{"formula": "rhombohedral CdFeO2", "sg": "No. 166", "xc": "PW91", "DOS within ~0.4 eV of EF [states/eV per atom]": 0.609, "degree of spin polarisation around EF [%]": -93.84, "largest on-site spin moment [Bohr magnetons]": 3.592}
{"formula": "orthorhombic ZrTaIr2Si2", "sg": "No. 31", "case": "neutral missing Ir atom (V_{Ir}) (site 2 of 2), 24-atom simulation cell", "xc": "r2SCAN+rVV10", "DOS within ~0.4 eV of EF [states/eV per atom]": 0.479}
{"formula": "orthorhombic ordered Ta0.5Nb0.5As0.5P0.5", "sg": "No. 44", "case": "Sn substituting for As (Sn_{As}), 20% Sn substitution", "xc": "r2SCAN meta-GGA", "DOS within ~0.4 eV of EF [states/eV per atom]": 0.280}
{"formula": "monoclinic VNbO4", "sg": "No. 14", "case": "neutral missing Nb atom (Va_{Nb}), 36-atom simulation cell", "xc": "DFT (PBEsol)", "DOS within ~0.4 eV of EF [states/eV per atom]": 0.364, "degree of spin polarisation around EF [%]": 79.95, "net spin magnetisation per cell [Bohr magnetons]": 7, "largest on-site spin moment [Bohr magnetons]": 1.173}
{"formula": "BaSn5", "sg": "P6/mmm", "xc": "r2SCAN meta-GGA", "remark": "doubtful", "DOS within ~0.4 eV of EF [states/eV per atom]": 0.402}
{"formula": "Ga3P2Sb", "sg": "P3m1", "xc": "DFT-LDA", "DOS within ~0.4 eV of EF [states/eV per atom]": 0.055}
{"formula": "MgAl3B8", "sg": "Pmmm", "case": "neutral Al vacancy (site 2 of 2), 48-atom cell", "xc": "DFT (PBE)", "DOS within ~0.4 eV of EF [states/eV per atom]": 0.112}
{"formula": "cubic Laves phase MgCu2", "case": "neutral missing Cu atom (V_{Cu}), 24-atom simulation cell", "xc": "DFT (PBE)", "DOS within ~0.4 eV of EF [states/eV per atom]": 0.364}
{"formula": "trigonal ordered NiSe0.5S0.5", "sg": "No. 156", "case": "B substituting for S (B_{S}), 1 out of 9", "xc": "DFT (PBEsol)", "DOS within ~0.4 eV of EF [states/eV per atom]": 0.621}
{"formula": "D03-ordered Fe3Al", "case": "neutral missing Al atom (V_{Al}), 32-atom simulation cell", "xc": "DFT (PBEsol)", "DOS within ~0.4 eV of EF [states/eV per atom]": 0.929, "degree of spin polarisation around EF [%]": -18.10, "net spin magnetisation per cell [Bohr magnetons]": 49.09, "largest on-site spin moment [Bohr magnetons]": 2.361}
{"formula": "orthorhombic Ru2IrAg", "sg": "No. 47", "case": "Pd substituting for Ru (Pd_{Ru}), 25% Pd substitution", "xc": "WC", "DOS within ~0.4 eV of EF [states/eV per atom]": 1.133}
{"formula": "Li3Ag5", "sg": "P3m1", "case": "Zn substituting for Ag (site 4 of 5), 20% Zn", "xc": "DFT (PBE)", "DOS within ~0.4 eV of EF [states/eV per atom]": 0.330}
{"formula": "Ti2Mo2C3Si", "sg": "P63/mmc", "case": "Hf substituting for Mo, 25% Hf", "xc": "DFT (PBE)", "DOS within ~0.4 eV of EF [states/eV per atom]": 0.393}
{"formula": "TaWMo2", "sg": "Fm-3m", "case": "Mn substituting for Mo, 1 in 16", "xc": "DFT (PBE)", "DOS within ~0.4 eV of EF [states/eV per atom]": 0.492}
{"formula": "monoclinic TaWS4", "sg": "No. 8", "xc": "r2SCAN+rVV10", "DOS within ~0.4 eV of EF [states/eV per atom]": 0.370}
{"formula": "rhombohedral CoNi3Si4", "sg": "No. 146", "xc": "BLYP", "DOS within ~0.4 eV of EF [states/eV per atom]": 0.347}
{"formula": "orthorhombic ordered Pt3Li3ZnSn0.5Ge0.5", "sg": "No. 42", "xc": "DFT (PBEsol)", "DOS within ~0.4 eV of EF [states/eV per atom]": 0.393}
{"formula": "orthorhombic HfTi2VO8", "sg": "No. 65", "case": "neutral missing Ti atom (Va_{Ti}), 24-atom simulation cell", "xc": "r2SCAN meta-GGA", "remark": "doubtful: the average over energy may be far from the value at the Fermi level itself, and can even change the other way", "DOS within ~0.4 eV of EF [states/eV per atom]": 0.297}
{"formula": "hexagonal MgCePd", "sg": "No. 189", "xc": "r2SCAN meta-GGA", "DOS within ~0.4 eV of EF [states/eV per atom]": 1.572, "degree of spin polarisation around EF [%]": 52.27, "largest on-site spin moment [Bohr magnetons]": 0.883}
{"formula": "hexagonal Na2NBr", "sg": "No. 187", "xc": "AM05", "DOS within ~0.4 eV of EF [states/eV per atom]": 0.323}
{"formula": "orthorhombic ordered Zr0.5Ti0.5H", "sg": "No. 47", "case": "neutral missing Zr atom (V_{Zr}), 32-atom simulation cell", "xc": "rev-vdW-DF2", "DOS within ~0.4 eV of EF [states/eV per atom]": 0.618}
{"formula": "hexagonal Ti", "sg": "No. 191", "case": "substitutional Sc dopant (Sc_{Ti}) (11-fold site), 11.1% Sc substitution", "xc": "rev-vdW-DF2", "DOS within ~0.4 eV of EF [states/eV per atom]": 1.202}
{"formula": "layered LiTiO2", "case": "Bi substituting for Ti (Bi_{Ti}), 25% Bi substitution", "xc": "DFT-LDA", "DOS within ~0.4 eV of EF [states/eV per atom]": 0.476}
{"formula": "monoclinic HfZr2N3", "sg": "No. 8", "case": "neutral missing N atom (V_{N}) (site 1 of 6), 36-atom simulation cell", "xc": "DFT (PBEsol)", "DOS within ~0.4 eV of EF [states/eV per atom]": 0.284}